formula  case  theory  remark  result
thermal ALD of CoSi from sequential [Co(iPr-amd)2] and then Si₃H₈ pulses on mixed Co/Si-terminated CoSi(100)  doses: 10 Pa for 2 s then 100 Pa for 10 s, with 5 s purges, iPr-amd: N,N'-diisopropylacetamidinate  a mean-field microkinetic model on RPBE//rev-vdW-DF2 (worse than guessing on published processes)  this model missed its lab check; growth from the precursor alone may be false; the precursor already loosens a ligand as it lands; the model has no sink for the precursor's carbon, so any that stays limits growth; the precursor may be bound too weakly, as this method favours another spin; no growth of CoSi; that may be false, as this functional puts deposition too far uphill  net growth per cycle (GPC) of Co at 400 °C 0.00 atoms/nm²; net growth per cycle (GPC) of Si at 400 °C 0.00 atoms/nm²
CoCl₂/SiH₄/H₂ thermal ALD of CoSi₂ (dosed in that order) on Co/Si-terminated CoSi₂(110)  doses: 10 Pa for 2 s then 100 Pa for 10 s then 100 Pa for 10 s, with 5 s purges  a mean-field microkinetic model on optB88-vdW//rev-vdW-DF2 (worse than guessing on published processes)  this model missed its lab check; growth may be false or begin too cold, as the functionals may put it too far downhill; growth from the precursor alone may be false; unlimited, CVD-like growth from an endless supply of gas; the amount may depend on the film's assumed reach  net growth per cycle (GPC) of Co at 300 °C 47 atoms/nm²; net growth per cycle (GPC) of Si at 300 °C 94 atoms/nm²; net growth per cycle (GPC) of Co at 400 °C 47 atoms/nm²; net growth per cycle (GPC) of Si at 400 °C 93 atoms/nm²